First-principles data

Compound	Space group	System	Method	Remark	Result
Zr₄CrN₅	R-3m	-	DFT (r2SCAN)	-	magnetic moment 0.21 μB/atom
Ti₃GaC	Pm-3m	-	SevenNet-l3i5 (machine-learned potential)	-	formation energy -0.69 eV/atom
ScMn₂B₆	Immm	moments aligned ferromagnetically	DFT (r2SCAN)	-	lattice constant a 3.036 Å; lattice constant b 6.235 Å; lattice constant c 8.226 Å; density 4.686 g/cm³; mean distance to the nearest neighbour 1.887 Å
SmIr₃B	Pm-3m	-	DFT (r2SCAN)	-	volume 15.2 Å³/atom
AgCu	P4/mmm	+1% strain applied along the [100] axis	LAK	-	density of states within about 0.2 eV of the Fermi level 0.268 states/eV per atom
Ta₄ReTe₁₀	Cm	ε_biax = +2% in the (001) plane, all other strains zero	DFT (r2SCAN)	-	density of states within about 0.4 eV of the Fermi level 0.478 states/eV per atom
MgCd₃Se₂Te₂	Cmm2	-	PET-MAD-S 1.6 (machine-learned potential)	-	volume 31.4 Å³/atom
Nd₂CuO₄	I4/mmm	-	PBEsol+SOC	-	magnetic moment 0.79 μB/atom
TaWN₂	P-3m1	-	DFT (r2SCAN)	-	density 15.61 g/cm³; mean distance to the nearest neighbour 2.206 Å; lattice constant a 2.874 Å; lattice constant c 17.52 Å; mean distance from the W site to its 6 nearest neighbours 2.196 Å
Pb₂H₃I	P-3m1	-	revTPSS	-	volume 19.0 Å³/atom
FeRh₂In	P4/mmm	ordering with P4/mmm symmetry, 33% of pairs unlike	PBEsol+DMFT	-	largest lasting moment of a d shell in the paramagnet 2.979 μB; largest instantaneous moment of a d shell 3.108 μB
Ca3Ga2O6	I4/mmm	+1% uniaxial strain along [100]	PET-OMat-S (machine-learned potential)	-	volume 12.7 Å³/atom
VCuTe₂	P2₁/m	up-down-up-down spin configuration	DFT (LDA)	-	largest spin moment on one atom 1.181 μB; energy relative to the parallel start 16.49 meV per V atom
ScBiS₃	R3c	ε_biax = +1% in the (0001) plane	r2SCAN+rVV10	-	hole mass (harmonic mean over directions) 0.998 m_e
Hf₂Pd₃Ag	P4mm	-	DFT-PBEsol	-	formation energy -0.69 eV/atom
SnZnSe₂	-	atomically thin sheet, +2.4% in-plane biaxial strain	HSE06@PBE	doubtful	ionization potential 5.89 eV